First-principles data

r2SCAN meta-GGA gives hexagonal CaAl2P2 in #194 a density of 2.43 g/cm³, an energy above competing phases of 25 meV/atom and a cohesive energy of 4.10 eV/atom.
HSE06 hybrid DFT predicts that monoclinic Rb2PbGeBr6 in #4 has a calculated least direct gap of 3.47 eV.
GGA-PBEsol gives orthorhombic RbSbClF5 in #63 a formation energy of -2.33 eV per atom.
r2SCAN meta-GGA gives tetragonal Sc4RuCd5 in #83 a density of 6.81 g/cm³, an energy above competing phases of 43 meV/atom, a cohesive energy of 3.12 eV/atom and a states at Fermi level of 0.54 per eV per atom.
HSE06 hybrid DFT predicts that trigonal Ar2Hg in #164 has a calculated least direct gap of 2.64 eV.
HSE06 hybrid DFT gives tetragonal CsAgO in #139 a calculated least direct gap of 2.75 eV.
r2SCAN+rVV10 predicts that orthorhombic TlCl in #63 has a formation energy of -1.20 eV per atom. As measured, TlCl (Pm-3m) has a formation enthalpy of -204.9 kJ/mol (298 K).
r2SCAN+rVV10 gives GaPSeS3 in P21/c a hole mass in the heaviest direction of 9.63 mₑ, a holes' distance to the next band at their edge of 0.33 eV, an electrons' least distance to the next band, among the states near their edge of 0.00 eV, a holes' least distance to the next band, among the states near their edge of 0.18 eV, a distance from the electrons' edge to the other spin's of 0.00 eV and a distance from the holes' edge to the other spin's of 0.00 eV.
r2SCAN+D4 predicts that monoclinic MoONCl in #11 has a density of 3.63 g/cm³.
r2SCAN meta-GGA gives hexagonal Sr2PtCuAs2 in #187 a volume of 23.1 Å³ per atom.
HSE06 hybrid DFT predicts that trigonal CaPb2As2 in #164 has a calculated band gap of 0.00 eV.
r2SCAN, of the electrons alone, at long wavelengths gives hexagonal InCl in #186 a refractive index of 2.077 and a birefringence of 0.396.
r2SCAN meta-GGA gives cubic RaCeO3 in #221 a volume of 17.9 Å³ per atom.
r2SCAN meta-GGA predicts that cubic Hf3Ni3Sb4 in #220 has a density of 10.76 g/cm³, an energy above competing phases of 47 meV/atom and a cohesive energy of 4.93 eV/atom.
r2SCAN, for one domain at 0 K predicts that weberite-type Sm3NbO7 in #20 has a size of the longitudinal piezoelectric coefficient d along c of 0.0 pC/N.
r2SCAN meta-GGA gives Sr2PdC3 in P3m1 a volume of 21.0 Å³ per atom.
PBEsol, Reuss's bound at 300 K gives orthorhombic CaPd3P in #41 a Reuss bulk modulus at 300 K by PBEsol of 108.6 GPa.
r2SCAN+rVV10 predicts that triclinic Ca(HSeO3)2·H2O in #2 has a density of 3.28 g/cm³, an energy above competing phases of -5 meV/atom and a cohesive energy of 4.02 eV/atom.
HSE06 with spin-orbit coupling gives beta-SnS in Cmcm an excess of the least direct gap over the band gap by HSE06 with spin-orbit coupling of 0.37 eV and a narrowing of HSE06's band gap by spin-orbit coupling of 0.02 eV.
HSE06 hybrid DFT predicts that Zr3I2Br4 in Cm has a calculated least direct gap of 1.59 eV.
phonons alone in r2SCAN, at 300 K gives orthorhombic RhPdBe2 in #65 a mean free path of electrons at 300 K in r2SCAN of 25.5 nm.
r2SCAN+D4 predicts that triclinic TeF5 in #1 has a density of 3.87 g/cm³ and an energy above competing phases of 45 meV/atom.
PBEsol, for one domain at 0 K gives hexagonal PbF2 in #186 a size of the longitudinal piezoelectric coefficient d along c of 19.1 pC/N.
HSE06 hybrid DFT predicts that hexagonal Rb6CdO4 in #186 has a calculated least direct gap of 2.76 eV.